Computed values

Crystal  Symmetry  System  Functional  Remark  Result
oxygen vacancy near the a-La₂O₃/a-SiO₂ interface  -  4.6 Å from interface 2 in a-SiO₂, coordinated by 2 Si  HISS  one site in one model; a metastable level in HSE06; the same calculation in HSE06 missed its lab check  defect level (0/-1) above EV of a-La₂O₃ 5.24 eV; defect level (-1/-2) above EV of a-La₂O₃ 5.09 eV
product complex of the gas-phase protolysis MgCp2 + HCl → MgCpCl + CpH  -  multiplicity: singlet  ωB97X-D3(BJ)  -  H-C bond distance (bond that forms during the reaction) 1.10 Å; MBO(H–C) for the bond formed during the reaction 0.90
the aqueous cleavage of the Si-P bond of SiF3-PH2 (a cluster model of phosphorus-doped silicon) by water  -  3 further explicit waters, in pure water, associative path  ωB97M-V/SMD//B3LYP-D4  this method missed its lab check; no saddle was found, so a constrained structure stands in for it  electronic energy of the first transition state (Si-O bond formation) relative to the separated reactants -15.0 kJ/mol; electronic energy of the fourth transition state relative to the separated reactants (Si-O forms) -34.4 kJ/mol
dissociation of adsorbed CH₂OH into CHOH* and H* on Al-terminated NiAl(100)  -  -  RPBE//rev-vdW-DF2  -  activation energy (Ea) relative to the adsorbed reactant state 1.43 eV
adsorbed H atom on the Si-terminated NiSi₂(111) surface precovered with 3.5 CH₃/nm²  -  simulation cell of 1.15 nm² in the surface plane  r2SCAN+rVV10//rev-vdW-DF2  the same calculation in rev-vdW-DF2 missed its lab check on clean surfaces  formation energy relative to H₂(g) -0.34 eV; E_ads − E_ads(clean surface), positive if weaker 0.07 eV
(001)-oriented polar orthorhombic ZrO₂ (space group Pca2_1) between short-circuited (110)-oriented tungsten electrodes  -  8 cation planes thick, bcc W strained to fit the film, abrupt single-domain model, polarization counted from cubic fluorite, with 1/2 O removed for each outermost cation at its top interface, polarized away from the top interface, planes counted from the interface that the polarization points away from  r2SCAN+rVV10  not checked against measurements  out-of-plane component of the cation–anion relative polar displacement for cation layer 2 0.30 Å; out-of-plane component of the cation–anion relative polar displacement for cation layer 3 0.31 Å; out-of-plane component of the cation–anion relative polar displacement for cation layer 4 0.31 Å; out-of-plane component of the cation–anion relative polar displacement for cation layer 5 0.32 Å; out-of-plane component of the cation–anion relative polar displacement for cation layer 6 0.32 Å; out-of-plane component of the cation–anion relative polar displacement for cation layer 7 0.32 Å
(101) surface of α-cristobalite SiO₂ with 4.9 Q³ silanols per nm²  -  reaction Ta-O-H* + SiH3(NiPr2) → Ta-O-SiH3* + HNiPr2 (next cycle's ligand exchange; following O-H* + TaCl5 → O-TaCl4* + HCl and then O-TaCl4* + H2O → O-TaCl3(OH)* + HCl and then O-TaCl3(OH)* + H2O → O-TaCl2(OH)2* + HCl and then O-TaCl2(OH)2* + H2O → O-TaCl(OH)3* + HCl and then O-TaCl(OH)3* + H2O → O-Ta(OH)4* + HCl; the grafted Ta is bonded to one O and one OH of the surface), periodic cell with a 1.63 nm² cross section  r2SCAN+rVV10  the saddle covers only a later part of the step  zero-point correction to the activation barrier (from the start of the path) 0.04 eV; zero-point energy of the transition state relative to that of the isolated reactants 0.11 eV
MgO  Fm-3m  N on O's site next to N on O's site, in its lowest form at each charge  DD-r2SCAN  not checked against measurements  relaxation volume in charge state +3 with the Fermi level at the valence band maximum 21.4 Å^3; relaxation volume at charge +3, Fermi level at the bottom of the conduction band 52.5 Å^3
excess nitrogen atom in a-Mo₂C  -  average over simulation cells  r2SCAN  not checked against measurements; a saddle's energy may be too low, if the glass itself settled; a cell of the glass isn't fully settled; the settled glass's own saddles weren't calculated, which makes the barrier unsure; a learned potential made the glass  zero-point correction to the activation energy of permeation from N₂ gas 0.01 eV
bare C54-TiSi2(001)  -  C atom (bonded to O and Co; one of 2 alike) of intact adsorbed dicobalt hexacarbonyl tert-butylacetylene, coverage 0.64 per nm²  r2SCAN+rVV10  the thin slab distorts; the surface is metastable, as it has a lower form; partly dissociated, with a bond stretched by over 18%  bonded C–O distance 1.14 Å; bonded C–Co distance 1.76 Å; vertical position with respect to the top non-H surface atom prior to adsorption 3.5 Å
bare bixbyite In2O3(111)  -  surface In atom (bonded to 5 O, and to O of the adsorbate; 1.1 Å below the adsorbate-free surface's top heavy atom) beside intact adsorbed MoO2Cl2, coverage 0.56 per nm²  HSE06 ΔSCF on r2SCAN+rVV10 geometries  its lab check passed, but had no case like this; its calibration, in a metal, may not carry over; at best metastable, as a reacted form is lower  BE(In 3d5/2) relative to E_vac of the surface prior to adsorption (single-line experimental calibration) 449.94 eV
AlH(CH₃)₂(ads) → AlH(CH₃)(ads) + CH₃(ads) on RuAl(100) (Al termination, Cl precoverage 5.6 nm⁻²)  -  simulation cell of 1.07 nm² in the surface plane  r2SCAN+rVV10//rev-vdW-DF2  this method puts whole depositions too far uphill; the search may have missed a lower arrangement of the layer  surface reaction energy ΔE, each adsorbate in its own cell 0.25 eV
reaction Ir(EtCp)(chd)* → Ir(cyclo[C(CHCH3)CHCHCHCH])(chd)* + H* on Ir(211) precovered with 5.5 H per nm²  -  1.82 nm² cell, chd: 1,3-cyclohexadiene  harmonic transition-state theory on r2SCAN+rVV10//rev-vdW-DF2  the same calculation in rev-vdW-DF2 missed its lab check on clean surfaces' barriers; may be too fast, as any rise to the separated fragments isn't counted  base-10 logarithm of the reaction probability per incident gas molecule at 300 °C, if not blocked by the layer 0.0
amorphous gallium-zinc oxide (1:1 Ga:Zn)  -  Ga atom (bonded to 4 O; 3.83 Å from the defect) at an O vacancy (charge 0; the missing O was bonded to 2 Ga and 2 Zn; nearest metals Ga at 1.2 Å, Ga at 1.6 Å, Zn at 2.4 Å, Zn at 2.4 Å and Zn at 3.4 Å)  LAK on r2SCAN geometries  such values missed their lab check; a learned potential made the glass  quadrupole interaction constant C_Q of the ⁷¹Ga nucleus 26.2 MHz
hydroxylated monoclinic HfO2(-111), with 2.3 terminal OH and 2.3 bridging OH per nm²  -  N atom (in C4H12N2Sn; bonded to 2 C and Sn, and to Hf of the surface) of the adsorbed product of the step O-H* + O-Sn(NMe2)3* → (O)2Sn(NMe2)2* + HNMe2 (earlier: Sn(NMe2)4 binds at O-H and loses NMe2 as HNMe2), coverage 0.76 per nm²  r2SCAN ΔSCF on r2SCAN+rVV10 geometries  not checked against measurements; the product may have lower forms  N 1s BE shift vs. N bonded to 2 C and Sn in Sn(NMe2)4(g) 0.27 eV; N 1s XPS binding energy shift due to initial-state effects, relative to N attached to 2 C and Sn in tetrakis(dimethylamino)tin (TDMASn) vapor 1.62 eV; ΔEFS(N 1s) relative to N bonded to 2 C and Sn in gaseous Sn(NMe2)4 -1.35 eV
cubic diamond (carbon)  -  (Mg_C + Si_C) complex, charge -1, spin 1/2, about Cs symmetry, nucleus: C with 2 C at 1.44 to 1.45 Å, 1 Mg at 1.80 Å and 1 Si at 1.94 Å, with the most spin  HSE06  -  A_iso(¹³C) 115 MHz; axial component b of the carbon-13 hyperfine tensor (A∥ = a + 2b) 53.7 MHz; N↑ − N↓ in the atom's Voronoi cell 0.444 electrons; site-projected net spin of s character (PAW sphere) 0.025 electrons; p-orbital spin population in the atom's PAW sphere 0.293 electrons
a single Ag adatom on Au(111) under 3% of biaxial tension  -  -  r2SCAN+rVV10  not checked against measurements  ΔE_hop, easy direction 0.099 eV
gaseous SiPh(OMe)2  -  name: dimethoxo(phenyl)silicon  binary-encounter-Bethe (BEB) theory on G0W0 levels//ωB97X-D3(BJ)  this method missed its lab check  peak electron-impact total ionization cross section (TICS) 27.0 Å²
a-InGaZnO (In:Ga:Zn = 1:4:1)  -  O atom (bonded to 3 Ga at 1.86 to 2.05 Å), quenched structure 8, no defects  HSE06 on r2SCAN geometries  such values missed their lab check; a learned potential made the glass  electric quadrupole coupling constant C_Q of the O-17 nucleus 5.29 MHz
ordered Hf₀.₅Zr₀.₅O₂  Pc, No. 7  (Sc_Hf + Y_Zr) complex, polar orthorhombic phase, Hf and Zr in alternate (001) planes, charge -1, spin 1/2, about C1 symmetry, nucleus: Y with 8 O at 2.15 to 3.07 Å, part of the defect, 2.37 Å from the atom with the most spin  HSE06  this charge is never the stable one  N↑ − N↓ in the atom's Voronoi cell -0.003 electrons; site-projected net spin of s character (PAW sphere) -0.001 electrons; p-orbital spin population in the atom's PAW sphere -0.001 electrons; d contribution to the site's PAW-sphere spin magnetisation -0.004 electrons
gaseous ZnCl2(OMe2)  -  name: dichloro(dimethyl ether)zinc  binary-encounter-Bethe (BEB) theory on G0W0 levels//ωB97X-D3(BJ)  not checked against measurements  electron-impact ionisation rate coefficient for Maxwellian electrons at kT = 2 eV 3.1e-16 m³/s; electron-impact ionisation rate coefficient for Maxwellian electrons at kT = 3 eV 2.9e-15 m³/s; electron-impact ionisation rate coefficient for Maxwellian electrons at kT = 5 eV 2e-14 m³/s; electron-impact ionisation rate coefficient for Maxwellian electrons at kT = 10 eV 1.1e-13 m³/s
bare 4H-SiC(11-20)  -  Cl atom (bonded to Si of the surface) of reacted HCl (split into Cl (on Si) and H (on C)), coverage 0.93 per nm²  r2SCAN ΔSCF on r2SCAN+rVV10 geometries  other products may be lower  BE(Cl 2p3/2) relative to E_vac of the surface prior to adsorption (single-line experimental calibration) 204.06 eV
O vacancy near the interface of SiO₂ on polar 4H-SiC surfaces  -  5.2 Å into the amorphous SiO2 from interface 1, the Si face, (0001), of 4H-SiC against SiO2, total charge +1, reaction: Si-H-Si → Si-Si + H on a nearby anion  r2SCAN  one path at one site in one model; the products have a lower arrangement; only H's modes are counted; not checked against measurements  ZPE correction to the forward barrier (H) -0.059 eV; forward-barrier shift from zero-point motion with deuterium -0.042 eV; ΔZPE‡_rev (H) -0.167 eV; zero-point vibrational energy correction to the reverse activation barrier, deuterium isotope -0.118 eV; zero-point energy contribution to ΔE of reaction, with hydrogen 0.108 eV; change in reaction energy due to zero-point energy, deuterated 0.077 eV
HfSiO4  I41/amd  W on Si's site  r2SCAN with HSE06 band edges  a further charge may be stable  upper limit of the stable charge-state range 2 e; q_min (lowest stable charge state) -4 e